formula; symmetry; case; method; remark; E_bind (single H interstitial) [eV]; volume occupied by a single inserted H atom [Å3]; change in total magnetic moment of the cell on adding one H atom [μB]
Co7Al8; P4/m; H_{i} defect; BEEF-vdW; -; -0.74; 3.3; 0.00
TmRhSi3; I4mm; H_{i} defect; r2SCAN meta-GGA; 4f moments left out; -0.73; 4.9; 0.00
SrErAl4; P6/mmm; interstitial H; r2SCAN meta-GGA; 4f moments left out; 0.58; -1.2; 0.00
SrPd; Cmcm; H_{i} defect; r2SCAN meta-GGA; -; 0.42; 6.4; 0.00
FeAl6; Cmcm; interstitial H; r2SCAN meta-GGA; -; -0.59; 2.4; 0.00
ZrNi2Cu2Al8; Fmmm; H_{i} defect; r2SCAN meta-GGA; -; -0.63; 2.3; 0.00
ErAcAl4; P6/mmm; interstitial H; r2SCAN meta-GGA; 4f moments left out; 0.43; 0.8; 0.00
LaLu2Cu4; Immm; H_{i} defect; r2SCAN meta-GGA; -; 0.77; -1.5; 0.00
Lu3NiGa; C2/m; H_{i} defect; r2SCAN meta-GGA; -; 1.07; 1.3; -0.91
SmPdCd; P-62m; interstitial H; r2SCAN meta-GGA; 4f moments left out; 0.37; 3.8; 0.00
YScNi; Pnma; interstitial H; r2SCAN meta-GGA; -; 0.90; 2.2; 0.00
Sc2Zr3IrPt2; Ama2; H_{i} defect; r2SCAN meta-GGA; -; 0.98; 0.0; 0.00
ZrPd8; I4/mmm; interstitial H; r2SCAN meta-GGA; -; 0.12; 2.4; 0.00